Computed values

* wurtzite gallium nitride (P63mc), iron-zinc pair (Fe_Ga–Zn_Ga), charge -1, spin 5/2, about Cs symmetry, nucleus: Ga with 4 N at 1.94 to 1.95 Å, 3.19 Å from the atom with the most spin: DD-PBE0 on HSE06 geometries quadrupole coupling eQVzz/h of ⁶⁹Ga -2.04 MHz, net spin on the atom (in its Voronoi cell) 0.009 electrons